First-principles data

| compound | symmetry | system | theory | remark | result |
|---|---|---|---|---|---|
| monoclinic ZrO$_2$ | P2$_1$/c | O-site N, 3-coordinate O site, mean O–Zr bond length 2.09 Å, spin-only moments 1 μB (charge +2) and 0 μB (charge +1), charge +1 in a higher-lying local minimum | DD-r2SCAN | it has rearranged away from the named sites; one charge is never the lowest (negative U); such values missed their lab check | relaxation energy (charge +2, from the geometry of charge +1) 1.76 eV; Huang Rhys factor (charge +2, from the geometry of charge +1) 59; effective phonon energy (charge +2, along the +2/+1 configuration coordinate) 27 meV; relaxation energy (charge +1, from the geometry of charge +2) 1.32 eV; Huang Rhys factor (charge +1, from the geometry of charge +2) 38; effective phonon energy (charge +1, along the +2/+1 configuration coordinate) 30 meV |
| alpha-Al$_2$O$_3$ | - | Al-site In, total magnetic moment 1 μB for q = -1 and 0 μB for q = -2 | DD-r2SCAN | one charge is never the lowest (negative U); such values missed their lab check | relaxation energy (charge -1, from the geometry of charge -2) 1.55 eV; Huang Rhys factor (charge -1, from the geometry of charge -2) 32; effective phonon energy (charge -1, along the -1/-2 configuration coordinate) 41 meV; relaxation energy (charge -2, from the geometry of charge -1) 1.46 eV; Huang Rhys factor (charge -2, from the geometry of charge -1) 31; effective phonon energy (charge -2, along the -1/-2 configuration coordinate) 39 meV |